First-principles data

CdBiP (space group C2) was studied in PBEsol, where its N(E) within ~0.2 eV of EF equals 0.054 states/eV per atom.
Within PBEsol, K2NiF4-type Ba2SnO4 (-1% uniaxial strain along [110]) is found to have an effective mass of electrons of 0.38 m₀.
Within LDA (VWN), ordered Fe3Sn0.5Si0.5 (space group P4/mmm) (no spin) is found to have a calculated Eg of 0.00 eV.
Within PBEsol, Ta4RuCo7 (space group P2/m) (-1.2% biaxial strain in the (001) plane) is found to have an atomic volume of 12.4 Å³/atom.